Q: What does r2SCAN give for ω-tantalum?
A: The frequency of the lowest Γ-point optical mode (negative values denote imaginary frequencies) is -100.9 1/cm.

Task: estimate the PBEsol result for a sheet of GeSe.
Answer: frequency of the lowest Γ-point optical mode (negative values denote imaginary frequencies) 72.00 1/cm

Task: estimate the PBEsol result for Ge2ZrSnO6 (R3m, No. 160).
Answer: frequency of the lowest Γ-point optical mode (negative values denote imaginary frequencies) 82.79 1/cm, ε∞ (isotropic average) 4.952, polarization-averaged long-wavelength refractive index 2.225 and Δn (ne − no) -0.061

Q: What does rev-vdW-DF2 give for a two-dimensional (2D) nanosheet of W2SeTe3?
A: The frequency of the lowest Γ-point optical mode (negative values denote imaginary frequencies) is 73.33 1/cm.